## Ca3Pt8Bi (space group No. 160)
r2SCAN results
L*: 79
CIELAB a* (+ red, − green): 0.00
b* (CIELAB color): 1
CIELAB chroma C*: 1

## Ag5TeO6 (space group No. 12)
r2SCAN results
L*: 48
CIELAB a* (+ red, − green): -2
b* (CIELAB color): 0.00
CIELAB chroma C*: 2